| formula | symmetry | case | method | magnetization M [Bohr magnetons per atom] |
|---|---|---|---|---|
| MnFeCoPd3Ni6 | Pm, #6 | - | r²SCAN | 1.2 |
| Ta3CrTe7Se | - | sheet | GGA-PBE | 0.1 |